First-principles data

crystal; system; theory; remark; result
a-SiO2 with a surface OH coverage of 4.1 per nm²; "reaction O-[C4H12NSi]* + Ru(EtCp)2 → O-Ru(EtCp)* + [C4H12NSi]EtCp (Ru(EtCp)2 = bis(ethylcyclopentadienyl)ruthenium) at a full inhibitor layer of bis(dimethylamino)dimethylsilane (bound by SiMe2(NMe2)2 + H* → SiC4H12N* + C2H7N; 2.1 per nm²), supercell area 1.45 nm², p_gas = 10 Pa"; transition-state theory on HSE06-D3(BJ)//r²SCAN+rVV10; "not checked against measurements; from a constrained structure, not a true saddle; one patch of a glass that a learned potential made; the slab has a lower form; with estimated vibrations"; log10 of the forward rate constant from the adsorbed state (s⁻¹) at 250 °C -32.6
a-HfO2 with a surface OH coverage of 6.7 per nm²; reaction O-H* + Ru(EtCp)(NC4H4) → O-Ru(NC4H4)* + EtCpH (Ru(EtCp)(NC4H4) = (ethylcyclopentadienyl)(pyrrolyl)ruthenium), supercell area 1.19 nm², p_gas = 10 Pa; transition-state theory on optB88-vdW//r²SCAN+rVV10; "r2SCAN+rVV10 missed its lab check on sticking probabilities; one patch of a glass that a learned potential made; with estimated vibrations"; log10 of the forward rate constant from the adsorbed state (s⁻¹) at 250 °C -8.7
bare Cu(111); "reaction Hf(NMe2)4 → Hf(NMe2)3* + NMe2* (Hf(NMe2)4 = tetrakis(dimethylamido)hafnium) at a full inhibitor layer of butanethiol (bound by BuSH → C4H9S* + ½ H2; 6.1 per nm²), 1.48 nm² cell, gas at 10 Pa"; transition-state theory on optB88-vdW//r²SCAN+rVV10; "not checked against measurements; a surface atom is drawn up, over an unknown barrier; from a constrained structure, not a true saddle; its electronic state is in doubt; with estimated vibrations"; log10 of the forward rate constant from the adsorbed state (s⁻¹) at 250 °C -25.8
clean TiN(100); "reaction MoO2Cl2 → MoO2Cl* + Cl* at a full inhibitor layer of 1,2,4-triazole (bound by triazole → C2H2N3* + ½ H2; 5.6 per nm²), less one molecule per cell,, supercell area 1.78 nm², p_gas = 10 Pa"; transition-state theory on optB88-vdW//r²SCAN+rVV10; "not checked against measurements; its electronic state is in doubt; with estimated vibrations"; log10 of the forward rate constant from the adsorbed state (s⁻¹) at 400 °C 9.2
hydroxylated monoclinic ZrO2(-111), with 4.5 bridging OH per nm², carrying the product of O-H* + MoO2Cl2 → O-MoO2Cl* + HCl; reaction MoO2Cl* + H2 → (MoO2Cl·H2)* (with its H-H bond parted), 1.33 nm² cell, gas at 10 Pa; transition-state theory on rev-vdW-DF2//r²SCAN+rVV10; "not checked against measurements; the precursor's own reaction is doubtful; with estimated vibrations"; log10 of the forward rate constant from the adsorbed state (s⁻¹) at 250 °C -6.4
bare Ru(0001); "reaction Ru(tmm)(CO)3 → Ru(tmm)(CO)3* (between the inhibitors; Ru(tmm)(CO)3 = tricarbonyl(trimethylenemethane)ruthenium) at a full inhibitor layer of thiophene (bound by thiophene → C4H4S*; 2.5 per nm²), less one molecule per cell,, 1.57 nm² cell, gas at 10 Pa"; transition-state theory on optB88-vdW//r²SCAN+rVV10; "not checked against measurements; from a constrained structure, not a true saddle; the top may be a constrained point on the way into the layer; with estimated vibrations"; log10 of the forward rate constant from the adsorbed state (s⁻¹) at 250 °C 8.8
clean W(110) surface; "reaction [C2H5O]* + Hf(NEtMe)4 → NEtMe* + [C2H5O]Hf(NEtMe)3 (Hf(NEtMe)4 = tetrakis(ethylmethylamido)hafnium) at a full inhibitor layer of ethanol (bound by EtOH → C2H5O* + ½ H2; 6.7 per nm²), less one molecule per cell,, supercell area 1.48 nm², p_gas = 10 Pa"; transition-state theory on rev-vdW-DF2//r²SCAN+rVV10; "not checked against measurements; an inhibitor lifts off the surface, over an unknown barrier; from a constrained structure, not a true saddle; the reference layer relaxed to a lower form; with estimated vibrations"; log10 of the forward rate constant from the adsorbed state (s⁻¹) at 250 °C -22.8
a-Al2O3 with a surface OH coverage of 7.2 per nm²; reaction CoCp(CO)2 → Co(C5H5)(CO)* + CO (CoCp(CO)2 = dicarbonyl(cyclopentadienyl)cobalt), supercell area 1.11 nm², p_gas = 10 Pa; transition-state theory on ωB97M-V//r²SCAN+rVV10; "r2SCAN+rVV10 missed its lab check on sticking probabilities; includes a surface proton's move; its electronic state is in doubt; one patch of a glass that a learned potential made; the slab has a lower form; with estimated vibrations"; log10 of the forward rate constant from the adsorbed state (s⁻¹) at 250 °C 1.9
OH-covered wurtzite CoO(0001) (5.7 bridging OH/nm²) as a model for the native oxide on Co; "reaction [C6H5N]H* + Ru(EtCp)2 → [C6H5N]Ru(EtCp)* + EtCpH (Ru(EtCp)2 = bis(ethylcyclopentadienyl)ruthenium) at a full inhibitor layer of aniline (bound by aniline + OH* → C6H6N* + H2O; 3.6 per nm²), supercell area 1.40 nm², p_gas = 10 Pa"; transition-state theory on HSE06-D3(BJ)//r²SCAN+rVV10; "not checked against measurements; from a constrained structure, not a true saddle; with estimated vibrations"; log10 of the forward rate constant from the adsorbed state (s⁻¹) at 250 °C -44.9
bare Mo(110); "reaction Mo(PhEt)2 → Mo(PhEt)* + PhEt* (Mo(PhEt)2 = bis(ethylbenzene)molybdenum) at a full inhibitor layer of pyridine (bound by pyridine → C5H4N* + ½ H2; 4.6 per nm²), 1.54 nm² cell, gas at 10 Pa"; transition-state theory on optB88-vdW//r²SCAN+rVV10; "not checked against measurements; a structure isn't fully relaxed; a surface atom is drawn up, over an unknown barrier; from a constrained structure, not a true saddle; with estimated vibrations"; log10 of the forward rate constant from the adsorbed state (s⁻¹) at 250 °C -51.1
a-Si3N4 with an areal density of 4.3 per nm² for NH2 and 4.3 per nm² for NH; "reaction Ru(tmm)(CO)3 → Ru(tmm)(CO)2* + CO (Ru(tmm)(CO)3 = tricarbonyl(trimethylenemethane)ruthenium) at a full inhibitor layer of benzenethiol (bound by PhSH + NH2* → C6H5S* + NH3; 3.4 per nm²), less one molecule per cell,, supercell area 1.16 nm², p_gas = 10 Pa"; transition-state theory on optB88-vdW//r²SCAN+rVV10; "not checked against measurements; an unconfirmed saddle; its edge-sharing tetrahedra may be unusually reactive; one patch of a glass that a learned potential made; the slab has a lower form; with estimated vibrations"; log10 of the forward rate constant from the adsorbed state (s⁻¹) at 250 °C -6.2
clean Co(0001) surface; reaction MoOF4 → MoF4* + O*, supercell area 0.84 nm², p_gas = 10 Pa; transition-state theory on optB88-vdW//r²SCAN+rVV10; "r2SCAN+rVV10 missed its lab check on sticking probabilities; a higher saddle may lie on the way; a lower path may exist; a structure isn't fully relaxed; the adsorbed molecule has a nearly broken bond; with estimated vibrations"; log10 of the forward rate constant from the adsorbed state (s⁻¹) at 250 °C 5.8
amorphous WO3 with 4.1 OH/nm² (model of the native oxide on W); "reaction O-[C3H9Si]* + HfCl4 → O-HfCl3* + [C3H9Si]Cl at a full inhibitor layer of (dimethylamino)trimethylsilane (bound by SiMe3(NMe2) + H* → SiC3H9* + C2H7N; 2.7 per nm²), less one molecule per cell,, supercell area 1.46 nm², p_gas = 10 Pa"; transition-state theory on HSE06-D3(BJ)//r²SCAN+rVV10; "not checked against measurements; one patch of a glass that a learned potential made; with estimated vibrations"; log10 of the forward rate constant from the adsorbed state (s⁻¹) at 250 °C -9.3
Cu2O(100) with 5.6 bridging OH/nm² (model of native copper oxide); "reaction [C6H6N]* + MoCl5 → Cl* + [C6H6N]MoCl4 at a full inhibitor layer of aniline (bound by aniline + OH* → C6H6N* + H2O; 4.2 per nm²), less one molecule per cell,, supercell area 1.43 nm², p_gas = 10 Pa"; transition-state theory on optB88-vdW//r²SCAN+rVV10; "not checked against measurements; a structure isn't fully relaxed; from a constrained structure, not a true saddle; the adsorbed precursor is ionized, so this holds only at about one per cell; with estimated vibrations"; log10 of the forward rate constant from the adsorbed state (s⁻¹) at 400 °C 0.1